Computed values

When a Zn atom (bonded to 4 O; 3.41 Å from the defect) at an O vacancy holding one H (charge -1; as H on metal; the missing O was bonded to 2 In, 1 Ga and 1 Zn; nearest metals Ga at 1.7 Å, Zn at 2.6 Å, In at 2.6 Å, In at 3.0 Å and Zn at 3.4 Å) in amorphous InGaZnO4 of low density (4.75 g/cm³) is calculated with HSE06 on r²SCAN geometries (remark: such values missed their lab check; a learned potential made the glass; it may ionize in a larger cell; metals trap two of the electrons, and in HSE06 such forms are almost never as stable as charge +1; includes a lasting rearrangement of the glass), the ⁶⁷Zn NMR quadrupolar coupling parameter C_Q is 19.5 MHz.